First-principles data

1. cubic SrTiO$_{3}$, Ti-site Pt (PtTi): DFT-HSE06 (remark: this charge state isn't settled) r$_{min}$(Pt–O), charge state q = +4 1.86 angstrom, off-center displacement of Pt (charge state +4) 0.01 angstrom, r$_{min}$(Pt–O), charge state q = +2 1.87 angstrom, off-center displacement of Pt (charge state +2) 0.00 angstrom, r$_{min}$(Pt–O), charge state q = +1 1.94 angstrom, off-center displacement of Pt (charge state +1) 0.01 angstrom